Calculated properties

We ran rev-vdW-DF2 on Nb/β-Mo2N(001) (single adatom, clean surface) and found that its shortest distance to an Mo atom at the transition state of the lowest-barrier hop is 2.32 angstrom, its hTS of the easiest hop (zero at the clean surface's outermost atom) is 1.46 angstrom, its q_Bader(TS), lowest-barrier hop is 0.47 e and its magnitude of the Hirshfeld atomic spin population N↑ − N↓ of the adatom at the easiest hop's saddle point is 0.00 Bohr magnetons.
When a single Ag adatom on Mo(100) is calculated with GGA-PBEsol, the shortest distance to an Mo atom at the transition state of the lowest-barrier hop is 2.69 angstrom, the hTS of the easiest hop (zero at the clean surface's outermost atom) is 2.04 angstrom, the q_Bader(TS), lowest-barrier hop is -0.32 e and the magnitude of the Hirshfeld atomic spin population N↑ − N↓ of the adatom at the easiest hop's saddle point is 0.00 Bohr magnetons.